With B2GP-PLYP-D3(BJ)//ωB97X-D3(BJ), we obtain for dissociative ionization of gaseous SiFI into SiI + F⁺ + 2 e⁻ by electron impact (remark: not checked against measurements) a thermochemical threshold energy at 0 K of 23.44 eV.

With PBEsol on r2SCAN+rVV10 geometries, we obtain for a slab model of the antipolar orthorhombic Pbca ZrO2 (001) surface (free-standing, 4 cation layers) (Miller indices referred to a 10.1 × 5.3 × 5.1 Å cell, clean surface) (remark: not checked against measurements) an energy of the crystal that it was cut from relative to the bulk monoclinic (P21/c) phase of 41.0 meV per cation.

With scalar-relativistic r2SCAN, we obtain for an isolated neutral Br–Cd atom pair (for the lowest-energy unrestricted determinant found) an expectation value of S² (2.2 Å apart) of 0.75 and an expectation value of S² (2.4 Å apart) of 0.75.

With HISS, we obtain for H_i near the interface of nitrided SiO2 with polar-face 4H-SiC (1.5 Å into the amorphous SiO2 from interface 1, the Si face, (0001), of 4H-SiC against nitrided SiO2, bonded to 1 C at charge +2, bonded to 1 C at charge -1, Fermi level at the VBM of 4H-SiC, against H2 molecules) (remark: one site in one model; includes a wider rearrangement of the stack; not checked against measurements) a formation energy (charge +2) of -2.85 eV, a formation energy (charge 0) of -1.05 eV and a formation energy (charge -1) of 2.22 eV.